DFT results

Calculations on carbon on the silicon site neighboring magnesium on the silicon site (CSi–MgSi) in 4H-carborundum (4H polytype, charge 0, spin 1, on the hexagonal site of Si and the quasi-cubic site of Si, about C1 symmetry) with DD-PBE0 on HSE06 geometries (remark: the ground state is unsure) yield a net spin on all the C atoms of 1.86 electrons, a net spin on all the Mg atoms of 0.05 electrons and a net spin on all the Si atoms of 0.09 electrons.